r²SCAN+rVV10 predicts that GaN(10-10), with one NH2 on each top Ga and one H on each top N, after replacing 4.1 NH2 per nm² by Cl (0.99 nm² cell) (remark: from a provisional projection) has a mean Cl-Ga ICOHP (added Cl bonded to 1 Ga) of -6.26 eV and a mean Cl-Ga bond order ICOBI (added Cl bonded to 1 Ga) of 0.77.